Computed values

Ni5RuRh4 [C2/m] / r2SCAN / electron occupation of the 3d subshell per nickel atom: 8.7 / occupied Ni 3d band center relative to the Fermi level: -2.21 eV / electron occupation of the 4d subshell per ruthenium atom: 7.2 / occupied Ru 4d band center relative to the Fermi level: -3.13 eV / electron occupation of the 4d subshell per rhodium atom: 8.3 / occupied Rh 4d band center relative to the Fermi level: -3.12 eV
Rh2O3(II)-type Cr2O3 / r2SCAN+U / splitting between the top valence band and the next same-spin band: 0.00 eV
KCuPO4 [Pbca, No. 61] / r2SCAN+U / absolute value of the nuclear quadrupole coupling constant of copper: 57.5 MHz / frequency of the uppermost Cu NQR line: 29.3 MHz / P-site V_zz: -3.72 ×10²¹ V/m² / electric field gradient asymmetry η at the phosphorus nucleus: 0.75
Ti6SiBi2 [P-62m] / r2SCAN / Fermi-level density of states: 0.64 per eV per atom
Rb2CePa2Te6 [C2/m, No. 12] / HSE06 / calculated minimum direct band gap: 0.07 eV
NbGaGe [Cmcm, No. 63] / r2SCAN / Ga–Ga nearest-neighbor distance: 2.60 Å / Ge–Ge nearest-neighbor distance: 2.64 Å / distance between the nearest niobium and germanium atoms: 2.65 Å
Cs2ReCl5F [I4mm, No. 107] / r2SCAN+rVV10 / splitting between the top valence band and the next same-spin band: 0.04 eV
CrNi9Al2 [P4/mmm, No. 123] / r2SCAN / average volume per atom: 11 A^3/atom
LaMg3Ir2 [C2/m, No. 12] / r2SCAN / imaginary part of the dielectric constant due to interband transitions at 3 eV: 14 / imaginary part of the dielectric constant due to interband transitions at 5 eV: 5.7
TiNiCu2 [F-43m, No. 216] / r2SCAN / formation energy per atom: -0.1 eV atom⁻¹
NH4FePO4·H2O [Pc, No. 7] / r2SCAN+U+rVV10 / effective electron mass at 19° to the a* axis: 0.71 m_e / m_e* along b: 0.75 m_e / electron m* at 19° relative to the c axis: 0.90 m_e
Ag3Ga3SiSe8 [P-4, No. 81] / r2SCAN / r2SCAN gap without SOC: 1.53 eV
HfNi4Ir [F-43m, No. 216], Mössbauer signal from 193Ir nuclei / r2SCAN / iridium isomer shift referenced to metallic iridium: 0.38 mm/s / iridium quadrupole splitting Δ: 0.00 mm/s
Ag2SnTe3 [Cmc2_1, No. 36] / r2SCAN+rVV10 / splitting of the top two valence bands: 0.03 eV
ScCoZn [Imma] / r2SCAN / Co–Co nearest-neighbor distance: 2.49 Å / Zn–Zn nearest-neighbor distance: 2.50 Å / distance between the nearest scandium and zinc atoms: 2.92 Å
Cu2InSnSe4 [I-42m] / r2SCAN+rVV10 / imaginary part of the dielectric constant due to interband transitions at 3 eV: 5.5 / imaginary part of the dielectric constant due to interband transitions at 5 eV: 9.0
TiNi2Cu2 [Immm, No. 71] / r2SCAN / calculated band gap: 0.0 eV
Rh2MnSi [P4/mmm, No. 123] / r2SCAN / Rh-site V_zz: 1.42 ×10²¹ V/m² / electric field gradient asymmetry η at the rhodium nucleus: 0.00 / Mn-site V_zz: 0.02 ×10²¹ V/m² / Si-site V_zz: -2.00 ×10²¹ V/m² / electric field gradient asymmetry η at the silicon nucleus: 0.00
Rb4Y3PuSe8 [R-3m, No. 166] / r2SCAN+rVV10 / magnetic polarization J: 0.12 T
ordered CaPt2Ga0.5Al1.5 [P-4m2, No. 115] / r2SCAN / ħω_p (intraband, unscreened): 4.69 eV / lowest unscreened intraband plasma energy over electric-field directions: 3.54 eV / lowest volume plasmon energy E_p: 11.44 eV / plasmonic quality factor −ε_1/ε_2 at 633 nm: 0.98 / solar energy absorption of an opaque layer: 30 % / visible light transmittance of a 10 nm film: 35 %
Ti2Se9 [P-1, No. 2] / r2SCAN+rVV10 / formation energy per atom: -0.7 eV atom⁻¹
SrCdInGa2 [I-4m2, No. 119] / r2SCAN / Fermi-level density of states: 0.23 per eV per atom
FrBa2Ni2F9 [R3m, No. 160] / r2SCAN+U / distance between the nearest nickel and fluorine atoms: 1.96 Å / distance between the nearest barium and fluorine atoms: 2.74 Å / distance between the nearest francium and fluorine atoms: 2.97 Å
Sc2Zr2Ir3 [R-3m, No. 166], Mössbauer signal from 193Ir nuclei / r2SCAN / average isomer shift relative to Ir metal: 1.86 mm/s